Calculated properties

Task: estimate the HSE06 (relaxed in HSE06) + transition-state theory with r2SCAN prefactors result for low-density amorphous InGaZnO4 (5.24 g/cm³) with an O vacancy (168-atom sample no. 8) (remark: a learned potential made the glass; not checked against measurements).
Answer: log D (base 10, D in cm²/s) at 100 °C with E_F pinned at the CBM and trapping in the 0 charge state -24.7, log D (base 10, D in cm²/s) at 200 °C with E_F pinned at the CBM and trapping in the 0 charge state -19.7, log D (base 10, D in cm²/s) at 300 °C with E_F pinned at the CBM and trapping in the 0 charge state -16.4 and log D (base 10, D in cm²/s) at 400 °C with E_F pinned at the CBM and trapping in the 0 charge state -14.2

Task: estimate the rev-vdW-DF2 result for CH2OH* dissociation to CHOH* + H* at the (0001) surface of ruthenium (remark: this method missed its lab check).
Answer: reaction barrier measured from the adsorbed reactant 0.27 eV

Task: estimate the HSE06 result for a Li(Si) center in α-quartz SiO2 (remark: the host's gap may be too narrow).
Answer: (2-/3-) defect level above the top of the valence band 4.60 eV and (2-/3-) defect level below the bottom of the conduction band 3.21 eV

Task: estimate the RPBE//r2SCAN+rVV10 result for the reaction GaCl3(g) → GaCl2* + Cl* (dissociative adsorption) at neighbouring atoms of two dimers in one row (bare Si and bare Si) on hydrogen-passivated (2×1) reconstruction of the silicon (001) surface, outside the reaction site (2.36 nm² cell) (remark: not checked against measurements).
Answer: ΔE_rxn from the separated reactants to the product -2.26 eV